Computed values

We ran harmonic transition-state theory on r2SCAN+rVV10//rev-vdW-DF2 on the elementary step SiI3* + * → SiI2* + I* on NiSi2(111) with Si termination (remark: the same calculation in rev-vdW-DF2 missed its lab check on barriers; an earlier saddle may be higher; no saddle was found on the path; a reactant or product has no intact minimum) and found that its log10 of the forward rate constant in s⁻¹ (200 °C) is 10.8, its log10 of the forward rate constant in s⁻¹ (300 °C) is 11.4 and its log10 of the forward rate constant in s⁻¹ (400 °C) is 11.9. We ran binary-encounter-Bethe (BEB) theory on Hartree-Fock orbitals with an ωB97M-V threshold on gaseous Sr(O2CH) (name: (formato)strontium) (remark: not checked against measurements) and found that its total electron-impact ionization cross section at 8 eV is 2.40 Å², its total electron-impact ionization cross section at 10 eV is 3.44 Å², its total electron-impact ionization cross section at 12 eV is 4.09 Å², its total electron-impact ionization cross section at 15 eV is 5.03 Å², its total electron-impact ionization cross section at 20 eV is 6.27 Å² and its total electron-impact ionization cross section at 30 eV is 7.85 Å². We ran ωB97M-V/SMD//B3LYP-D4 on the aqueous cleavage of the Si-O bond of Si(OSiH3)2F-OSiH3 (a cluster model of SiO2) by water (helped by NH4⁺) (3 further explicit waters, etchant at 1 mol/L, associative path) (remark: this method missed its lab check) and found that its electronic energy of the third intermediate relative to the separated reactants (adduct) is -14.5 kJ/mol, its electronic energy of the fourth transition state relative to the separated reactants (Si-O breaks) is -13.5 kJ/mol and its electronic energy of the product complex relative to the separated reactants is -32.7 kJ/mol. When an In atom (with a share of the trapped electrons; neighbours O at 2.05, 2.22, 2.31, 2.32 and 2.47 Å; nearest metal In at 2.84 Å; 2.14 Å from the defect) at an O vacancy (charge 0; the missing O was bonded to 3 In and 1 Zn; nearest metals In at 1.3 Å, In at 2.1 Å, Zn at 2.2 Å, In at 2.9 Å and Ga at 3.0 Å) in amorphous form of InGaZnO4 is calculated with HSE06 on r2SCAN geometries (remark: such values missed their lab check, which had only other elements; a learned potential made the glass), the quadrupole coupling C_Q of ¹¹⁵In is -364 MHz and the field-gradient asymmetry η is 0.44.